Simulation summary

Q: What does a mean-field microkinetic model on r2SCAN+rVV10//rev-vdW-DF2 (worse than guessing on published processes) give for thermal ALD of Rh on Rh(111) from Rh(hfac)(CO)2, then AlH3(N(CH3)3) (doses: 10 Pa for 2 s then 100 Pa for 10 s, with 5 s purges, hfac: hexafluoroacetylacetonate) (remark: this model missed its lab check; the model has no sink for the precursor's carbon, so any that stays limits growth; the slab's lower magnetic state isn't used; no growth of Rh, with solid C favoured; that may be false, as this functional puts deposition too far uphill; not yet steady)?
A: The net Rh gain per ALD cycle at a substrate temperature of 100 °C is 0.00 atoms/nm².